Within r2SCAN, As-site Te at a perfect (undissociated) screw dislocation in cubic gallium(III) arsenide (F-43m, no. 216) (Burgers vector 1/2⟨110⟩, line along ⟨110⟩, core structure: glide set, reconstructed with a double period, one defect per 16.0 Å of line) (remark: not checked against measurements) is found to have a transition level above the bulk valence band (+1/0, at the core) of 0.53 eV and a transition level above the bulk valence band (0/-1, at the core) of 0.68 eV. Cu_In at the P core of the 30° Shockley partial dislocation in cubic indium(III) phosphide (F-43m, no. 216) (Burgers vector 1/6⟨112⟩, line along ⟨110⟩, glide plane (111), core structure: glide set, with its core atoms paired along the line, one defect per 16.7 Å of line) was studied in r2SCAN (remark: not checked against measurements), where its transition level above the bulk valence band (0/-1, in the bulk) equals 0.20 eV and its transition level above the bulk valence band (-1/-2, in the bulk) equals 0.51 eV. A missing gallium atom in the gallium-terminated core of the 90° Shockley partial in cubic gallium(III) antimonide (F-43m, no. 216) (Burgers vector 1/6⟨112⟩, line along ⟨110⟩, glide plane (111), core structure: glide set, with the double-period reconstruction, one defect per 17.3 Å of line) was studied in HSE06 on r2SCAN geometries (remark: not checked against measurements; includes the potential of a charged line, which depends on the cell; an electronic state is unsure), where its transition level above the bulk valence band (+1/-1, at the core) equals 0.46 eV. O on As's site at the As core of the 90° Shockley partial in AlAs (F-43m) (Burgers vector 1/6⟨112⟩, line along ⟨110⟩, glide plane (111), core structure: glide set, with the double-period reconstruction, one defect per 16.1 Å of line) was studied in r2SCAN (remark: not checked against measurements; includes the potential of a charged line, which depends on the cell), where its transition level above the bulk valence band (-1/-3, at the core) equals 1.05 eV. Within r2SCAN, Cd_Al at the Al core of the 30° Shockley partial dislocation in cubic aluminium phosphide (F-43m, no. 216) (Burgers vector 1/6⟨112⟩, line along ⟨110⟩, glide plane (111), core structure: glide set, with its core atoms paired along the line, one defect per 15.5 Å of line) (remark: not checked against measurements; includes the potential of a charged line, which depends on the cell) is found to have a transition level above the bulk valence band (+1/-1, at the core) of 1.54 eV. Cu dopant on the Si sublattice at the C core of the 90° Shockley partial on the basal plane in hexagonal carborundum (P63mc, no. 186) (4H polytype, Burgers vector 1/3⟨1-100⟩, line along ⟨11-20⟩, glide plane (0001), core structure: glide set, with the single-period reconstruction, one defect per 12.3 Å of line) was studied in HSE06 on r2SCAN geometries (remark: not checked against measurements), where its transition level above the bulk valence band (0/-1, in the bulk) equals 1.23 eV, its transition level above the bulk valence band (-1/-2, in the bulk) equals 1.87 eV and its transition level above the bulk valence band (-2/-3, in the bulk) equals 2.77 eV. Within HSE06 on r2SCAN geometries, copper interstitial at the Ga-core 30-degree Shockley partial in cubic gallium(III) phosphide (F-43m, no. 216) (Burgers vector 1/6⟨112⟩, line along ⟨110⟩, glide plane (111), core structure: glide set, with its core atoms paired along the line, one defect per 15.4 Å of line) (remark: not checked against measurements; includes the potential of a charged line, which depends on the cell) is found to have a transition level above the bulk valence band (+1/-1, at the core) of 1.76 eV. Within r2SCAN, V_N at the perfect screw dislocation core in cubic boron nitride (F-43m, no. 216) (b = 1/2⟨110⟩, u = ⟨110⟩, minimum-energy core found, linear defect density of one per 10.2 Å) (remark: not checked against measurements) is found to have a transition level above the bulk valence band (+1/0, at the core) of 2.73 eV, a transition level above the bulk valence band (0/-1, at the core) of 2.90 eV, a transition level above the bulk valence band (+2/+1, in the bulk) of 0.11 eV and a transition level above the bulk valence band (+1/-3, in the bulk) of 3.85 eV. Within r2SCAN, lithium interstitial at a perfect basal screw dislocation with b = 1/3⟨11-20⟩ in hexagonal aluminium nitride (P63mc, no. 186) (Burgers vector 1/3⟨11-20⟩, line along ⟨11-20⟩, core structure: shuffle set, in the middle of a six-membered ring, one defect per 12.4 Å of line) (remark: not checked against measurements) is found to have a transition level above the bulk valence band (+1/0, at the core) of 3.00 eV and a transition level above the bulk valence band (0/-1, at the core) of 3.16 eV.